Calculated properties

## C₁₀H₄Cl₂N₂S (P-1)
HSE06+D3 results
calculated smallest direct gap: 2.387 eV
hole mass (harmonic mean over directions): 2.011 m_e

## TlAsP₂Te₆ (P2₁)
MN15 results
calculated smallest direct gap: 2.076 eV

## RbCs₂AsF₆ (Fm-3m)
GW (G0W0@PBEsol) results
calculated smallest direct gap: 6.740 eV
median energy of the optical transitions: 14.94 eV

## ordered Ca₃Sn₀.₅Si₀.₅O (P4/mmm), under biaxial strain of +1.2% in the (110) plane
DFT-HSE06 results
calculated smallest direct gap: 0.364 eV